Simulation summary

CrTiNbN$_3$ (P3m1), -2% biaxial strain in the (0001) plane | PET-OMat-S (machine-learned potential) | V/N: 9.6 Å3/atom